First-principles data

Compound  Space group  System  Method  Result
ordered Sn0.5Ge0.4Si0.1  Imm2  -  GGA-PBEsol  electronic density of states near the Fermi level (within about 0.2 eV) 0.095 states/eV per atom; Voigt–Reuss–Hill shear modulus 28.04 GPa; polycrystalline Young's modulus (Hill) 71.51 GPa; isotropic Poisson ratio (VRH) 0.275; empirically estimated Vickers hardness 4.234 GPa; longitudinal wave velocity of the polycrystalline aggregate 4.100 km/s
CdCl6CsTl  P312  +0.75% (0001) biaxial strain  GGA-PBEsol  volume per atom 34 Å^3/atom